Relaxed structures from a DFT study of the W adatom on Si/W-terminated C11b WSi2(103)

They can include metastable forms and reference structures, such as a clean host or a free molecule. Learned potentials proposed many of the starting structures, and made any amorphous part.

A slab (Si120W61), relaxed in r2SCAN with the first 72 atoms held:
181
Lattice="9.6342 -12.3981 0 9.6342 12.3981 0 0 0 23" pbc="T T F"
Si 9.634 -10.674 6.518
W 8.028 -8.615 6.509
W 11.24 -8.615 6.509
Si 6.423 -6.556 6.5
Si 9.634 -6.556 6.5
Si 12.846 -6.556 6.5
Si 4.817 -4.475 6.518
Si 8.028 -4.475 6.518
Si 11.24 -4.475 6.518
Si 14.451 -4.475 6.518
W 3.211 -2.416 6.509
W 6.423 -2.416 6.509
W 9.634 -2.416 6.509
W 12.846 -2.416 6.509
W 16.057 -2.416 6.509
Si 1.606 -0.357 6.5
Si 4.817 -0.357 6.5
Si 8.028 -0.357 6.5
Si 11.24 -0.357 6.5
Si 14.451 -0.357 6.5
Si 17.663 -0.357 6.5
Si 3.211 1.724 6.518
Si 6.423 1.724 6.518
Si 9.634 1.724 6.518
Si 12.846 1.724 6.518
Si 16.057 1.724 6.518
W 4.817 3.783 6.509
W 8.028 3.783 6.509
W 11.24 3.783 6.509
W 14.451 3.783 6.509
Si 6.423 5.842 6.5
Si 9.634 5.842 6.5
Si 12.846 5.842 6.5
Si 8.028 7.923 6.518
Si 11.24 7.923 6.518
W 9.634 9.982 6.509
Si 9.634 -9.052 8.521
Si 8.028 -6.971 8.54
Si 11.24 -6.971 8.54
W 6.423 -4.912 8.53
W 9.634 -4.912 8.53
W 12.846 -4.912 8.53
Si 4.817 -2.853 8.521
Si 8.028 -2.853 8.521
Si 11.24 -2.853 8.521
Si 14.451 -2.853 8.521
Si 3.211 -0.772 8.54
Si 6.423 -0.772 8.54
Si 9.634 -0.772 8.54
Si 12.846 -0.772 8.54
Si 16.057 -0.772 8.54
W 1.606 1.287 8.53
W 4.817 1.287 8.53
W 8.028 1.287 8.53
W 11.24 1.287 8.53
W 14.451 1.287 8.53
W 17.663 1.287 8.53
Si 3.211 3.346 8.521
Si 6.423 3.346 8.521
Si 9.634 3.346 8.521
Si 12.846 3.346 8.521
Si 16.057 3.346 8.521
Si 4.817 5.427 8.54
Si 8.028 5.427 8.54
Si 11.24 5.427 8.54
Si 14.451 5.427 8.54
W 6.423 7.486 8.53
W 9.634 7.486 8.53
W 12.846 7.486 8.53
Si 8.028 9.545 8.521
Si 11.24 9.545 8.521
Si 9.634 11.627 8.54
W 6.417 -7.39 10.542
W 1.606 -1.183 10.537
W 8.031 -1.194 10.546
W 11.24 -1.2 10.547
W 14.449 -1.194 10.546
W 6.428 5.008 10.542
W 9.634 5.003 10.542
W 12.846 5.003 10.542
Si 9.637 -11.535 10.552
Si 11.24 -9.464 10.553
Si 8.008 -9.446 10.557
W 9.631 -7.401 10.553
W 12.849 -7.401 10.553
Si 4.813 -5.324 10.557
Si 8.035 -5.333 10.568
Si 11.24 -5.341 10.571
Si 14.445 -5.333 10.568
Si 3.211 -3.256 10.565
Si 6.43 -3.258 10.586
Si 9.635 -3.261 10.579
Si 12.845 -3.261 10.579
Si 16.049 -3.258 10.586
W 4.814 -1.2 10.55
W 17.666 -1.2 10.55
Si 3.208 0.863 10.552
Si 6.428 0.866 10.558
Si 9.636 0.865 10.566
Si 12.843 0.865 10.566
Si 16.052 0.866 10.558
Si 8.029 2.943 10.578
Si 11.24 2.939 10.578
Si 14.451 2.943 10.578
Si 4.837 2.952 10.557
Si 8.032 7.074 10.557
Si 11.24 7.068 10.553
Si 9.635 9.142 10.565
W 9.603 -9.889 12.535
W 3.243 2.509 12.535
Si 8.032 -7.797 12.59
Si 11.24 -7.844 12.588
Si 9.647 -5.784 12.622
Si 12.833 -5.784 12.622
Si 6.416 -5.736 12.584
W 4.8 -3.655 12.612
W 8.029 -3.663 12.623
W 11.24 -3.696 12.597
W 14.451 -3.664 12.623
Si 3.188 -1.608 12.581
Si 6.414 -1.603 12.588
Si 9.649 -1.626 12.607
Si 12.831 -1.626 12.607
Si 16.066 -1.603 12.588
Si 8.03 0.443 12.601
Si 11.24 0.434 12.601
Si 14.45 0.443 12.601
Si 1.606 0.468 12.614
Si 4.823 0.463 12.574
Si 17.657 0.463 12.574
W 6.41 2.541 12.628
W 9.628 2.531 12.61
W 12.852 2.531 12.61
W 16.07 2.541 12.628
Si 4.814 4.601 12.59
Si 8.036 4.604 12.583
Si 11.24 4.584 12.591
Si 14.444 4.604 12.583
Si 9.64 6.649 12.583
Si 12.84 6.649 12.583
Si 6.43 6.662 12.584
W 8.046 8.744 12.612
W 11.24 8.733 12.556
Si 9.658 10.79 12.581
W 9.669 -12.338 14.529
W 11.24 -6.341 14.525
W 4.802 -6.16 14.486
W 7.999 -6.153 14.484
W 14.481 -6.153 14.484
W 6.403 0.03 14.49
W 9.634 0.002 14.496
W 12.846 0.001 14.496
W 16.077 0.03 14.49
W 3.176 0.06 14.529
W 8.043 6.239 14.486
W 11.24 6.218 14.481
W 11.239 -9.697 14.61
Si 6.384 -8.112 14.564
Si 1.606 -2.023 14.575
Si 11.24 -2.005 14.631
Si 4.806 -1.918 14.565
Si 7.998 -1.926 14.553
Si 14.482 -1.926 14.553
Si 17.674 -1.918 14.565
Si 6.462 4.286 14.564
Si 9.628 4.255 14.573
Si 12.852 4.255 14.574
Si 8.065 -10.372 14.686
Si 9.738 -4.219 14.681
Si 12.742 -4.219 14.681
Si 6.389 -4.125 14.671
Si 4.782 2.026 14.686
Si 8.03 2.032 14.671
Si 11.24 2.019 14.665
Si 14.449 2.032 14.671
Si 6.457 8.273 14.671
Si 9.682 8.258 14.659
Si 12.798 8.257 14.659
Si 9.339 -8.143 14.888
Si 3.507 4.255 14.888
Si 1.605 0.834 16.293

A slab (Si120W61), relaxed in r2SCAN with the first 72 atoms held:
181
Lattice="9.6342 -12.3981 0 9.6342 12.3981 0 0 0 23" pbc="T T F"
Si 9.634 -10.674 6.518
W 8.028 -8.615 6.509
W 11.24 -8.615 6.509
Si 6.423 -6.556 6.5
Si 9.634 -6.556 6.5
Si 12.846 -6.556 6.5
Si 4.817 -4.475 6.518
Si 8.028 -4.475 6.518
Si 11.24 -4.475 6.518
Si 14.451 -4.475 6.518
W 3.211 -2.416 6.509
W 6.423 -2.416 6.509
W 9.634 -2.416 6.509
W 12.846 -2.416 6.509
W 16.057 -2.416 6.509
Si 1.606 -0.357 6.5
Si 4.817 -0.357 6.5
Si 8.028 -0.357 6.5
Si 11.24 -0.357 6.5
Si 14.451 -0.357 6.5
Si 17.663 -0.357 6.5
Si 3.211 1.724 6.518
Si 6.423 1.724 6.518
Si 9.634 1.724 6.518
Si 12.846 1.724 6.518
Si 16.057 1.724 6.518
W 4.817 3.783 6.509
W 8.028 3.783 6.509
W 11.24 3.783 6.509
W 14.451 3.783 6.509
Si 6.423 5.842 6.5
Si 9.634 5.842 6.5
Si 12.846 5.842 6.5
Si 8.028 7.923 6.518
Si 11.24 7.923 6.518
W 9.634 9.982 6.509
Si 9.634 -9.052 8.521
Si 8.028 -6.971 8.54
Si 11.24 -6.971 8.54
W 6.423 -4.912 8.53
W 9.634 -4.912 8.53
W 12.846 -4.912 8.53
Si 4.817 -2.853 8.521
Si 8.028 -2.853 8.521
Si 11.24 -2.853 8.521
Si 14.451 -2.853 8.521
Si 3.211 -0.772 8.54
Si 6.423 -0.772 8.54
Si 9.634 -0.772 8.54
Si 12.846 -0.772 8.54
Si 16.057 -0.772 8.54
W 1.606 1.287 8.53
W 4.817 1.287 8.53
W 8.028 1.287 8.53
W 11.24 1.287 8.53
W 14.451 1.287 8.53
W 17.663 1.287 8.53
Si 3.211 3.346 8.521
Si 6.423 3.346 8.521
Si 9.634 3.346 8.521
Si 12.846 3.346 8.521
Si 16.057 3.346 8.521
Si 4.817 5.427 8.54
Si 8.028 5.427 8.54
Si 11.24 5.427 8.54
Si 14.451 5.427 8.54
W 6.423 7.486 8.53
W 9.634 7.486 8.53
W 12.846 7.486 8.53
Si 8.028 9.545 8.521
Si 11.24 9.545 8.521
Si 9.634 11.627 8.54
W 6.417 -7.39 10.542
W 1.606 -1.183 10.537
W 8.031 -1.194 10.546
W 11.24 -1.2 10.547
W 14.449 -1.194 10.546
W 6.428 5.008 10.542
W 9.634 5.003 10.542
W 12.846 5.003 10.542
Si 9.637 -11.535 10.552
Si 11.24 -9.464 10.553
Si 8.009 -9.446 10.557
W 9.631 -7.401 10.553
W 12.849 -7.401 10.553
Si 4.813 -5.324 10.557
Si 8.035 -5.333 10.568
Si 11.24 -5.341 10.571
Si 14.445 -5.333 10.569
Si 3.211 -3.256 10.565
Si 6.43 -3.258 10.586
Si 9.635 -3.261 10.579
Si 12.845 -3.261 10.579
Si 16.049 -3.258 10.586
W 4.814 -1.2 10.55
W 17.666 -1.2 10.55
Si 3.208 0.863 10.552
Si 6.428 0.866 10.558
Si 9.636 0.865 10.566
Si 12.843 0.865 10.566
Si 16.052 0.866 10.558
Si 8.029 2.943 10.578
Si 11.24 2.94 10.578
Si 14.451 2.943 10.578
Si 4.837 2.952 10.557
Si 8.033 7.074 10.557
Si 11.24 7.068 10.553
Si 9.635 9.142 10.564
W 9.603 -9.889 12.536
W 3.243 2.509 12.535
Si 8.032 -7.797 12.59
Si 11.24 -7.844 12.588
Si 9.647 -5.784 12.622
Si 12.833 -5.783 12.622
Si 6.416 -5.736 12.584
W 4.8 -3.654 12.613
W 8.029 -3.664 12.622
W 11.24 -3.696 12.596
W 14.451 -3.663 12.623
Si 3.187 -1.608 12.581
Si 6.414 -1.603 12.587
Si 9.649 -1.626 12.607
Si 12.83 -1.626 12.607
Si 16.066 -1.603 12.588
Si 8.03 0.443 12.601
Si 11.239 0.433 12.601
Si 14.45 0.443 12.601
Si 1.605 0.468 12.615
Si 4.822 0.463 12.574
Si 17.657 0.463 12.574
W 6.409 2.541 12.628
W 9.627 2.531 12.609
W 12.852 2.531 12.61
W 16.07 2.541 12.628
Si 4.814 4.601 12.591
Si 8.037 4.604 12.583
Si 11.239 4.584 12.591
Si 14.443 4.604 12.583
Si 9.64 6.649 12.582
Si 12.839 6.649 12.583
Si 6.43 6.662 12.584
W 8.046 8.744 12.611
W 11.24 8.732 12.555
Si 9.658 10.789 12.581
W 9.669 -12.338 14.529
W 11.24 -6.342 14.525
W 4.803 -6.159 14.486
W 7.999 -6.152 14.484
W 14.481 -6.152 14.484
W 6.403 0.031 14.49
W 9.634 0.001 14.496
W 12.845 0.002 14.496
W 16.076 0.031 14.49
W 3.176 0.061 14.529
W 8.044 6.239 14.486
W 11.239 6.217 14.481
W 11.241 -9.696 14.61
Si 6.385 -8.111 14.563
Si 1.606 -2.023 14.576
Si 11.24 -2.007 14.631
Si 4.806 -1.917 14.563
Si 7.997 -1.926 14.553
Si 14.481 -1.924 14.552
Si 17.672 -1.918 14.565
Si 6.461 4.287 14.563
Si 9.628 4.253 14.575
Si 12.853 4.255 14.574
Si 8.065 -10.372 14.687
Si 9.739 -4.219 14.681
Si 12.74 -4.218 14.682
Si 6.39 -4.125 14.672
Si 4.78 2.027 14.686
Si 8.031 2.032 14.671
Si 11.238 2.02 14.665
Si 14.449 2.033 14.671
Si 6.459 8.273 14.672
Si 9.682 8.257 14.659
Si 12.797 8.257 14.659
Si 9.338 -8.144 14.889
Si 3.508 4.256 14.891
Si 1.604 0.836 16.293

A slab (Si120W61), relaxed in r2SCAN with the first 72 atoms held:
181
Lattice="9.6342 -12.3981 0 9.6342 12.3981 0 0 0 23" pbc="T T F"
Si 9.634 -10.674 6.518
W 8.028 -8.615 6.509
W 11.24 -8.615 6.509
Si 6.423 -6.556 6.5
Si 9.634 -6.556 6.5
Si 12.846 -6.556 6.5
Si 4.817 -4.475 6.518
Si 8.028 -4.475 6.518
Si 11.24 -4.475 6.518
Si 14.451 -4.475 6.518
W 3.211 -2.416 6.509
W 6.423 -2.416 6.509
W 9.634 -2.416 6.509
W 12.846 -2.416 6.509
W 16.057 -2.416 6.509
Si 1.606 -0.357 6.5
Si 4.817 -0.357 6.5
Si 8.028 -0.357 6.5
Si 11.24 -0.357 6.5
Si 14.451 -0.357 6.5
Si 17.663 -0.357 6.5
Si 3.211 1.724 6.518
Si 6.423 1.724 6.518
Si 9.634 1.724 6.518
Si 12.846 1.724 6.518
Si 16.057 1.724 6.518
W 4.817 3.783 6.509
W 8.028 3.783 6.509
W 11.24 3.783 6.509
W 14.451 3.783 6.509
Si 6.423 5.842 6.5
Si 9.634 5.842 6.5
Si 12.846 5.842 6.5
Si 8.028 7.923 6.518
Si 11.24 7.923 6.518
W 9.634 9.982 6.509
Si 9.634 -9.052 8.521
Si 8.028 -6.971 8.54
Si 11.24 -6.971 8.54
W 6.423 -4.912 8.53
W 9.634 -4.912 8.53
W 12.846 -4.912 8.53
Si 4.817 -2.853 8.521
Si 8.028 -2.853 8.521
Si 11.24 -2.853 8.521
Si 14.451 -2.853 8.521
Si 3.211 -0.772 8.54
Si 6.423 -0.772 8.54
Si 9.634 -0.772 8.54
Si 12.846 -0.772 8.54
Si 16.057 -0.772 8.54
W 1.606 1.287 8.53
W 4.817 1.287 8.53
W 8.028 1.287 8.53
W 11.24 1.287 8.53
W 14.451 1.287 8.53
W 17.663 1.287 8.53
Si 3.211 3.346 8.521
Si 6.423 3.346 8.521
Si 9.634 3.346 8.521
Si 12.846 3.346 8.521
Si 16.057 3.346 8.521
Si 4.817 5.427 8.54
Si 8.028 5.427 8.54
Si 11.24 5.427 8.54
Si 14.451 5.427 8.54
W 6.423 7.486 8.53
W 9.634 7.486 8.53
W 12.846 7.486 8.53
Si 8.028 9.545 8.521
Si 11.24 9.545 8.521
Si 9.634 11.627 8.54
W 1.609 -1.189 10.528
W 4.817 -1.204 10.533
W 8.025 -1.198 10.544
W 11.23 -1.201 10.542
W 14.445 -1.19 10.548
Si 3.214 0.866 10.528
Si 4.85 2.962 10.533
W 6.43 5.011 10.54
W 9.633 5.003 10.542
W 12.845 5.005 10.542
Si 9.61 -11.524 10.568
Si 8.009 -9.454 10.607
Si 11.228 -9.462 10.566
W 6.423 -7.395 10.552
W 9.641 -7.405 10.557
W 12.856 -7.404 10.555
Si 4.82 -5.337 10.562
Si 8.036 -5.344 10.571
Si 11.244 -5.343 10.564
Si 14.452 -5.328 10.56
Si 3.212 -3.262 10.566
Si 6.434 -3.268 10.586
Si 9.636 -3.264 10.575
Si 12.848 -3.255 10.567
Si 16.057 -3.246 10.579
W 17.667 -1.19 10.556
Si 6.427 0.864 10.553
Si 9.629 0.865 10.564
Si 12.838 0.87 10.567
Si 16.06 0.872 10.594
Si 8.024 2.941 10.577
Si 11.232 2.942 10.572
Si 14.455 2.936 10.607
Si 8.037 7.077 10.555
Si 11.241 7.064 10.555
Si 9.639 9.148 10.565
Si 1.611 0.472 12.538
Si 4.814 0.457 12.546
W 3.245 2.51 12.509
W 9.642 -9.887 12.604
Si 11.25 -7.854 12.628
Si 9.668 -5.774 12.601
Si 12.859 -5.771 12.597
Si 6.431 -5.748 12.6
W 4.813 -3.654 12.614
W 8.031 -3.662 12.613
W 11.249 -3.691 12.579
W 14.453 -3.661 12.597
Si 3.195 -1.61 12.557
Si 6.403 -1.594 12.575
Si 9.629 -1.631 12.606
Si 12.817 -1.626 12.588
Si 16.063 -1.587 12.587
Si 11.208 0.43 12.592
Si 8.013 0.452 12.596
Si 14.418 0.45 12.623
W 6.394 2.548 12.618
W 9.61 2.529 12.603
W 12.8 2.522 12.585
W 16.029 2.539 12.629
Si 4.824 4.606 12.588
Si 8.037 4.6 12.581
Si 11.254 4.577 12.604
Si 14.451 4.579 12.629
Si 9.646 6.648 12.585
Si 12.839 6.642 12.579
Si 6.442 6.676 12.565
W 11.246 8.723 12.568
W 8.044 8.751 12.608
Si 9.657 10.792 12.575
Si 8.029 -7.845 12.658
Si 17.677 0.499 12.694
W 11.337 -6.273 14.515
W 4.78 -6.115 14.475
W 8.073 -6.11 14.483
Si 4.764 -1.92 14.538
Si 17.7 -1.86 14.524
W 0.211 0.014 14.502
W 9.595 -0.005 14.496
W 12.762 -0.033 14.509
W 15.992 0.009 14.515
W 3.148 0.07 14.458
W 6.338 0.063 14.476
W 8.038 6.234 14.475
W 11.246 6.215 14.494
W 4.874 6.266 14.487
Si 12.81 -4.154 14.643
Si 1.695 -2.033 14.587
Si 11.132 -2.049 14.647
Si 14.421 -1.955 14.557
Si 7.909 -1.906 14.554
Si 12.888 4.235 14.647
Si 6.46 4.284 14.569
Si 9.64 4.25 14.573
Si 9.672 8.245 14.647
Si 6.459 8.287 14.647
W 11.546 -9.855 14.682
Si 9.582 -8.068 14.737
Si 6.416 -7.959 14.7
Si 9.838 -4.232 14.709
Si 6.438 -4.108 14.66
Si 4.666 2.029 14.745
Si 7.997 2.034 14.661
Si 11.221 2.023 14.664
Si 12.797 8.269 14.672
Si 14.09 1.997 14.811
Si 3.582 4.314 15.028
Si 9.066 -10.267 15.29
Si 16.385 2.327 15.411

A slab (Si120W61), relaxed in r2SCAN with the first 72 atoms held:
181
Lattice="9.6342 -12.3981 0 9.6342 12.3981 0 0 0 23" pbc="T T F"
Si 9.634 -10.674 6.518
W 8.028 -8.615 6.509
W 11.24 -8.615 6.509
Si 6.423 -6.556 6.5
Si 9.634 -6.556 6.5
Si 12.846 -6.556 6.5
Si 4.817 -4.475 6.518
Si 8.028 -4.475 6.518
Si 11.24 -4.475 6.518
Si 14.451 -4.475 6.518
W 3.211 -2.416 6.509
W 6.423 -2.416 6.509
W 9.634 -2.416 6.509
W 12.846 -2.416 6.509
W 16.057 -2.416 6.509
Si 1.606 -0.357 6.5
Si 4.817 -0.357 6.5
Si 8.028 -0.357 6.5
Si 11.24 -0.357 6.5
Si 14.451 -0.357 6.5
Si 17.663 -0.357 6.5
Si 3.211 1.724 6.518
Si 6.423 1.724 6.518
Si 9.634 1.724 6.518
Si 12.846 1.724 6.518
Si 16.057 1.724 6.518
W 4.817 3.783 6.509
W 8.028 3.783 6.509
W 11.24 3.783 6.509
W 14.451 3.783 6.509
Si 6.423 5.842 6.5
Si 9.634 5.842 6.5
Si 12.846 5.842 6.5
Si 8.028 7.923 6.518
Si 11.24 7.923 6.518
W 9.634 9.982 6.509
Si 9.634 -9.052 8.521
Si 8.028 -6.971 8.54
Si 11.24 -6.971 8.54
W 6.423 -4.912 8.53
W 9.634 -4.912 8.53
W 12.846 -4.912 8.53
Si 4.817 -2.853 8.521
Si 8.028 -2.853 8.521
Si 11.24 -2.853 8.521
Si 14.451 -2.853 8.521
Si 3.211 -0.772 8.54
Si 6.423 -0.772 8.54
Si 9.634 -0.772 8.54
Si 12.846 -0.772 8.54
Si 16.057 -0.772 8.54
W 1.606 1.287 8.53
W 4.817 1.287 8.53
W 8.028 1.287 8.53
W 11.24 1.287 8.53
W 14.451 1.287 8.53
W 17.663 1.287 8.53
Si 3.211 3.346 8.521
Si 6.423 3.346 8.521
Si 9.634 3.346 8.521
Si 12.846 3.346 8.521
Si 16.057 3.346 8.521
Si 4.817 5.427 8.54
Si 8.028 5.427 8.54
Si 11.24 5.427 8.54
Si 14.451 5.427 8.54
W 6.423 7.486 8.53
W 9.634 7.486 8.53
W 12.846 7.486 8.53
Si 8.028 9.545 8.521
Si 11.24 9.545 8.521
Si 9.634 11.627 8.54
Si 11.267 -9.448 10.54
W 9.634 -7.393 10.536
W 12.849 -7.393 10.537
W 1.609 -1.189 10.546
W 4.816 -1.199 10.543
W 8.03 -1.204 10.542
W 11.237 -1.202 10.539
W 14.453 -1.197 10.548
W 17.655 -1.18 10.548
W 6.426 5 10.541
W 9.638 5.011 10.541
W 12.846 5.001 10.543
Si 9.647 -11.508 10.55
Si 8.006 -9.462 10.581
W 6.42 -7.4 10.552
Si 4.815 -5.336 10.568
Si 8.026 -5.34 10.566
Si 11.244 -5.336 10.56
Si 14.455 -5.337 10.565
Si 3.214 -3.261 10.583
Si 6.419 -3.266 10.584
Si 9.631 -3.265 10.58
Si 12.851 -3.265 10.575
Si 16.053 -3.264 10.584
Si 3.202 0.863 10.575
Si 6.422 0.866 10.559
Si 9.634 0.868 10.555
Si 12.847 0.868 10.564
Si 16.052 0.882 10.576
Si 4.823 2.943 10.567
Si 8.028 2.938 10.572
Si 11.246 2.94 10.57
Si 14.458 2.939 10.599
Si 8.022 7.069 10.573
Si 11.247 7.07 10.571
Si 9.631 9.112 10.564
Si 9.637 10.758 12.369
W 9.675 -9.864 12.518
Si 8.034 -7.832 12.621
Si 11.241 -7.83 12.614
Si 6.421 -5.759 12.599
Si 9.642 -5.768 12.584
Si 12.842 -5.768 12.589
W 4.823 -3.665 12.607
W 8.028 -3.663 12.633
W 11.243 -3.677 12.601
W 14.437 -3.681 12.605
Si 3.186 -1.608 12.593
Si 6.42 -1.592 12.566
Si 9.645 -1.613 12.584
Si 12.823 -1.611 12.568
Si 16.059 -1.635 12.593
Si 4.803 0.446 12.589
Si 8.033 0.445 12.585
Si 11.232 0.443 12.58
Si 14.439 0.433 12.62
Si 17.604 0.411 12.624
W 3.221 2.521 12.564
W 6.436 2.528 12.598
W 9.636 2.523 12.581
W 12.832 2.52 12.601
W 16.073 2.521 12.641
Si 4.793 4.563 12.595
Si 8.04 4.584 12.579
Si 11.249 4.576 12.592
Si 14.464 4.561 12.619
Si 6.432 6.638 12.589
Si 12.831 6.644 12.586
Si 9.634 6.654 12.596
W 8.029 8.737 12.612
W 11.23 8.745 12.616
Si 1.562 0.453 12.738
W 8.068 -6.162 14.482
W 11.229 -6.212 14.489
W 14.434 -6.214 14.489
Si 8.024 -1.912 14.538
Si 14.358 -1.936 14.533
W 3.223 0.007 14.515
W 6.419 0.04 14.479
W 9.641 0.013 14.487
W 12.797 0.003 14.492
W 16.076 -0.035 14.522
Si 6.44 4.253 14.531
W 8.075 6.177 14.493
W 11.2 6.185 14.495
W 14.426 6.213 14.489
Si 11.193 -1.994 14.6
Si 4.915 -1.928 14.566
Si 8.052 2.042 14.636
Si 9.648 4.189 14.578
Si 12.856 4.222 14.607
W 9.182 -11.081 14.653
Si 9.555 -8.238 14.667
Si 12.824 -8.197 14.678
Si 6.446 -8.042 14.707
Si 6.381 -4.167 14.659
Si 9.697 -4.157 14.661
Si 12.846 -4.183 14.668
Si 4.765 2.026 14.679
Si 11.238 2.05 14.656
Si 6.418 8.054 14.716
Si 12.801 8.097 14.723
W 9.571 10.873 14.687
Si 14.334 1.939 14.754
Si 1.97 2.157 14.844
Si 9.631 8.28 14.759
Si 2.224 -2.239 15.036
Si 16.974 -2.292 15.076
Si 16.651 2.285 15.47

A slab (Si120W61), relaxed in r2SCAN with the first 72 atoms held:
181
Lattice="9.6342 -12.3981 0 9.6342 12.3981 0 0 0 23" pbc="T T F"
Si 9.634 -10.674 6.518
W 8.028 -8.615 6.509
W 11.24 -8.615 6.509
Si 6.423 -6.556 6.5
Si 9.634 -6.556 6.5
Si 12.846 -6.556 6.5
Si 4.817 -4.475 6.518
Si 8.028 -4.475 6.518
Si 11.24 -4.475 6.518
Si 14.451 -4.475 6.518
W 3.211 -2.416 6.509
W 6.423 -2.416 6.509
W 9.634 -2.416 6.509
W 12.846 -2.416 6.509
W 16.057 -2.416 6.509
Si 1.606 -0.357 6.5
Si 4.817 -0.357 6.5
Si 8.028 -0.357 6.5
Si 11.24 -0.357 6.5
Si 14.451 -0.357 6.5
Si 17.663 -0.357 6.5
Si 3.211 1.724 6.518
Si 6.423 1.724 6.518
Si 9.634 1.724 6.518
Si 12.846 1.724 6.518
Si 16.057 1.724 6.518
W 4.817 3.783 6.509
W 8.028 3.783 6.509
W 11.24 3.783 6.509
W 14.451 3.783 6.509
Si 6.423 5.842 6.5
Si 9.634 5.842 6.5
Si 12.846 5.842 6.5
Si 8.028 7.923 6.518
Si 11.24 7.923 6.518
W 9.634 9.982 6.509
Si 9.634 -9.052 8.521
Si 8.028 -6.971 8.54
Si 11.24 -6.971 8.54
W 6.423 -4.912 8.53
W 9.634 -4.912 8.53
W 12.846 -4.912 8.53
Si 4.817 -2.853 8.521
Si 8.028 -2.853 8.521
Si 11.24 -2.853 8.521
Si 14.451 -2.853 8.521
Si 3.211 -0.772 8.54
Si 6.423 -0.772 8.54
Si 9.634 -0.772 8.54
Si 12.846 -0.772 8.54
Si 16.057 -0.772 8.54
W 1.606 1.287 8.53
W 4.817 1.287 8.53
W 8.028 1.287 8.53
W 11.24 1.287 8.53
W 14.451 1.287 8.53
W 17.663 1.287 8.53
Si 3.211 3.346 8.521
Si 6.423 3.346 8.521
Si 9.634 3.346 8.521
Si 12.846 3.346 8.521
Si 16.057 3.346 8.521
Si 4.817 5.427 8.54
Si 8.028 5.427 8.54
Si 11.24 5.427 8.54
Si 14.451 5.427 8.54
W 6.423 7.486 8.53
W 9.634 7.486 8.53
W 12.846 7.486 8.53
Si 8.028 9.545 8.521
Si 11.24 9.545 8.521
Si 9.634 11.627 8.54
W 6.423 -7.395 10.545
W 9.635 -7.395 10.536
W 1.608 -1.192 10.539
W 4.815 -1.193 10.539
W 8.029 -1.197 10.54
W 17.662 -1.197 10.541
Si 3.211 0.868 10.548
W 6.422 5.003 10.537
W 9.634 5.003 10.545
W 12.845 5.004 10.546
Si 9.629 -11.533 10.553
Si 8.023 -9.456 10.568
Si 11.225 -9.458 10.568
W 12.845 -7.402 10.554
Si 4.817 -5.33 10.566
Si 8.022 -5.329 10.553
Si 11.242 -5.334 10.56
Si 14.449 -5.334 10.56
Si 3.211 -3.261 10.586
Si 6.418 -3.255 10.574
Si 9.636 -3.257 10.572
Si 12.846 -3.257 10.584
Si 16.055 -3.257 10.573
W 11.239 -1.201 10.551
W 14.452 -1.201 10.551
Si 6.428 0.865 10.553
Si 9.635 0.866 10.563
Si 12.845 0.867 10.567
Si 16.056 0.866 10.563
Si 4.832 2.941 10.568
Si 8.034 2.942 10.568
Si 11.239 2.941 10.582
Si 14.452 2.941 10.582
Si 8.035 7.07 10.553
Si 11.24 7.068 10.566
Si 9.639 9.143 10.574
W 9.629 -9.873 12.569
Si 8.044 -7.824 12.588
Si 11.257 -7.821 12.601
Si 6.429 -5.757 12.601
Si 12.845 -5.755 12.601
Si 9.603 -5.746 12.553
W 4.815 -3.656 12.618
W 8.025 -3.675 12.582
W 11.238 -3.679 12.636
W 14.453 -3.679 12.636
Si 3.211 -1.584 12.578
Si 6.421 -1.613 12.59
Si 9.617 -1.619 12.601
Si 12.846 -1.603 12.595
Si 16.073 -1.619 12.601
Si 8.025 0.438 12.586
Si 11.229 0.44 12.605
Si 14.462 0.441 12.604
Si 17.666 0.438 12.586
Si 1.6 0.463 12.576
Si 4.823 0.463 12.576
W 6.429 2.525 12.569
W 9.623 2.527 12.617
W 12.846 2.535 12.616
W 16.068 2.528 12.617
W 3.211 2.577 12.609
Si 4.799 4.578 12.601
Si 8.013 4.574 12.588
Si 11.236 4.594 12.592
Si 14.454 4.594 12.591
Si 9.629 6.641 12.601
Si 6.454 6.652 12.553
Si 12.845 6.652 12.601
W 8.032 8.723 12.583
W 11.242 8.742 12.618
Si 9.637 10.785 12.59
W 9.648 -12.374 14.477
W 4.827 -6.17 14.489
W 8.069 -6.214 14.49
W 11.212 -6.204 14.495
W 6.409 0.024 14.477
W 9.606 -0.003 14.498
W 12.846 0.025 14.491
W 16.085 -0.002 14.498
W 3.211 0.089 14.473
W 4.844 6.194 14.495
W 7.989 6.184 14.49
W 11.23 6.227 14.489
Si 9.706 -8.215 14.605
Si 6.412 -8.145 14.567
Si 9.57 -4.155 14.644
Si 7.993 -1.994 14.612
Si 17.697 -1.993 14.61
Si 1.652 -1.913 14.559
Si 4.771 -1.912 14.558
Si 11.243 -1.93 14.573
Si 14.449 -1.93 14.573
Si 6.35 4.184 14.604
Si 9.644 4.253 14.568
Si 12.846 4.272 14.56
Si 6.486 8.243 14.644
Si 8.074 -10.369 14.674
Si 11.134 -10.338 14.703
Si 6.5 -4.184 14.682
Si 12.845 -4.112 14.673
Si 7.984 2.03 14.674
Si 11.213 2.032 14.664
Si 14.477 2.032 14.664
Si 4.924 2.061 14.703
Si 9.558 8.214 14.682
Si 12.845 8.264 14.669
W 3.211 4.04 14.859
Si 12.845 -5.893 16.334
